Computed values

| formula | symmetry | functional | remark | Pugh's ratio B/G | longitudinal sound velocity [km s⁻¹] | transverse sound velocity [km s⁻¹] | mean sound speed [km s⁻¹] | θD [K] | minimal lattice thermal conductivity (k_min) [W/m-K] |
|---|---|---|---|---|---|---|---|---|---|
| As2 Ba1 Cu2 Mn1 O2 Sr1 | I4mm, #107 | r2SCAN meta-GGA | metallic, and in good metals electrons carry most of the heat | 1.58 | 4.88 | 2.86 | 3.17 | 365 | 0.88 |
| DyCrO4 | I4122 | r2SCAN+U | - | 2.76 | 6.01 | 2.97 | 3.34 | 421 | 1.2 |